Computed values

r²SCAN+rVV10 gives a bilayer of MoSSe (S-Mo-Se from the bottom) sliding from AbA BaB to AbA CbC stacking (anion positions in capital letters, lowest atomic plane first) (remark: not checked against measurements) a magnitude of the electrostatic potential step across a lone MoSSe layer on this lattice of 0.741 V, a change in the electrostatic potential jump, upper minus lower vacuum of -18.3 mV, a switchable 2D polarization (half the absolute change in out-of-plane dipole moment per unit area) of 0.081 pC/m, an interlayer binding energy for AbA BaB stacking of 21.81 meV/Å^2, an energy barrier along the sliding pathway from the AbA BaB-stacked structure of 22.44 meV per unit cell and a sliding barrier per area (initial stacking AbA BaB) of 2.475 meV/Å^2.